DFT results

compound & theory & remark & result \\
\hline
the reaction Al(CH3CH(CH2)CH3)(Cp)* → Al(CH3CH(CH2)CH3)* + (Cp)* on Al/Ni-terminated NiAl(110) & rev-vdW-DF2 & this method missed its lab check; the saddle is mainly another motion than the bond's breaking & E_a from the adsorbed reactant 0.26 eV \\
reaction Ru(cyclo[C(C(CH3)2)CHCHC(CH3)CHCH])* → Ru* + cyclo[C(C(CH3)2)CHCHC(CH3)CHCH]* on Ru(0001) & optB88-vdW//rev-vdW-DF2 & the same calculation in rev-vdW-DF2 missed its lab check; the barrier may be too low, as DFT didn't follow the whole path & E_a from the adsorbed reactant 0.38 eV \\
cleavage of adsorbed CH3OH into adsorbed CH3O and one H adatom on the Si-terminated (021) face of TiSi2 in the C49 structure (lattice constants ordered a < c < b) & RPBE//rev-vdW-DF2 & - & E_a from the adsorbed reactant 0.69 eV; apparent activation energy relative to the gas-phase reactant 0.63 eV \\
the reaction cyclo[CH2CH2CH2CH2CHCH]* → cyclo[CH2CH2CH2CHCHCH]* + H* on Ir(111) & r2SCAN+rVV10//rev-vdW-DF2 & the same calculation in rev-vdW-DF2 missed its lab check & E_a from the adsorbed reactant 0.29 eV; apparent activation energy relative to the gas-phase reactant -1.42 eV \\
Rh(C2H5)Cl2(ads) → RhCl2(ads) + C2H5(ads) on Rh(111) & optB88-vdW//rev-vdW-DF2 & the same calculation in rev-vdW-DF2 missed its lab check & E_a from the adsorbed reactant 0.55 eV \\
the reaction Co(EtCp)* → Co(cyclo[C(CHCH3)CHCHCHCH])* + H* on Al/Co-terminated CoAl(110) & optB88-vdW//rev-vdW-DF2 & the same calculation in rev-vdW-DF2 missed its lab check; the program warned about an electronic state & E_a from the adsorbed reactant 0.72 eV \\
reaction Ta((CH3)3CNH)(NH3)* → Ta((CH3)3CNH)(NH2)* + H* on N-terminated ε-TaN(10-11) & RPBE//rev-vdW-DF2 & the barrier may be too low, as DFT didn't follow the whole path & E_a from the adsorbed reactant 0.59 eV \\
H abstraction from adsorbed SiH2OC(CH3)(CHC(CH3)(O)), giving SiHOC(CH3)(CHC(CH3)(O))* + H*, on Mo(111) & RPBE//rev-vdW-DF2 & - & E_a from the adsorbed reactant 0.23 eV \\
elementary step CH2CH* → C2H2* + H* at the Al/Rh-terminated (110) surface of RhAl & rev-vdW-DF2 & this method missed its lab check & E_a from the adsorbed reactant 0.69 eV \\
splitting of SiHOCH3* into CH3O* and SiH* on the NbSi2(10-12) surface with silicon as the outermost layer & optB88-vdW//rev-vdW-DF2 & the same calculation in rev-vdW-DF2 missed its lab check; the surface itself rearranges & E_a from the adsorbed reactant 0.28 eV \\
bond scission of adsorbed COOH that gives COH* and O* on copper (111) & r2SCAN+rVV10//rev-vdW-DF2 & the same calculation in rev-vdW-DF2 missed its lab check; probably too high; only an estimate, as no saddle converged & E_a from the adsorbed reactant 2.08 eV \\
the reaction BH2Br* → BH2* + Br* on W(110) & rev-vdW-DF2 & this method missed its lab check & E_a from the adsorbed reactant 0.05 eV; apparent activation energy relative to the gas-phase reactant -3.03 eV \\
reaction AlCpCl2* → AlCl2* + (Cp)* on Al-terminated Al3Ta(110) & RPBE//rev-vdW-DF2 & the saddle has no imaginary mode on a rigid slab & E_a from the adsorbed reactant 0.60 eV; apparent activation energy relative to the gas-phase reactant -0.54 eV \\
the reaction CH3OH* → CH3* + OH* on Si-terminated PtSi(011) (axes b < a < c) & RPBE//rev-vdW-DF2 & - & E_a from the adsorbed reactant 0.75 eV; apparent activation energy relative to the gas-phase reactant 0.50 eV \\
the reaction Ti(NH)I3* → Ti(NH)I2* + I* on N/Ti-terminated TiN(100) & optB88-vdW//rev-vdW-DF2 & the same calculation in rev-vdW-DF2 missed its lab check & E_a from the adsorbed reactant 0.43 eV \\
dissociation of adsorbed CH3CH(CH2)CH3 into adsorbed CH3C(CH2)CH3 and an adsorbed H atom on Al-terminated γ-TiAl(110) & rev-vdW-DF2 & this method missed its lab check & E_a from the adsorbed reactant 0.88 eV \\
SiCl2N(CH3)2_ad → N(CH3)2_ad + SiCl2_ad on ZrSi2(021) (Si-term., c < a < b) & RPBE//rev-vdW-DF2 & - & E_a from the adsorbed reactant 0.71 eV \\
the reaction MoCp2* → Mo(cyclo[CCHCHCHCH])(Cp)* + H* on Mo/N-terminated β-Mo2N(001) & rev-vdW-DF2 & this method missed its lab check & E_a from the adsorbed reactant 0.22 eV \\
surface step SiCl2OC(CH3)(CHC(CH3)(O))* → SiClOC(CH3)(CHC(CH3)(O))* + Cl* on the Si-terminated NiSi2(111) surface & RPBE//rev-vdW-DF2 & - & E_a from the adsorbed reactant 0.73 eV \\
dissociation of adsorbed CH2NH2 into CHNH2* and H* on Si-terminated Mo3Si(110) & RPBE//rev-vdW-DF2 & - & E_a from the adsorbed reactant 1.05 eV \\
the reaction SiH2Cl* → SiH2* + Cl* on Mo/Si-terminated tetragonal MoSi2(110) & RPBE//rev-vdW-DF2 & - & E_a from the adsorbed reactant 0.18 eV \\
the reaction SiH2Cl2* → SiH2Cl* + Cl* on Si-terminated CoSi2(111) & rev-vdW-DF2 & this method missed its lab check & E_a from the adsorbed reactant 0.79 eV; apparent activation energy relative to the gas-phase reactant 0.44 eV \\
elementary step CH3CHCH* → CH3CCH* + H* at the Hf/N-terminated (100) surface of HfN & RPBE//rev-vdW-DF2 & the program warned about an electronic state & E_a from the adsorbed reactant 1.16 eV \\
H–N bond cleavage in adsorbed NH, leaving H* and N*, on Mo5Si3(110) with Si termination & rev-vdW-DF2 & this method missed its lab check & E_a from the adsorbed reactant 1.55 eV \\